Crystal & Space group & Case & Functional & Near-Fermi-level density of states (DOS, window half-width ≈ 0.4 eV) [states/eV per atom] \\
\hline
Nb2WS5Se & Cm, No. 8 & neutral Nb vacancy, 36-atom supercell & rev-vdW-DF2 & 0.564 \\